At the optB88-vdW level, In$_2$N$_5$Sc$_2$Y (space group Cm, monoclinic) shows a calculated direct gap E$_g$,dir of 1.405 eV.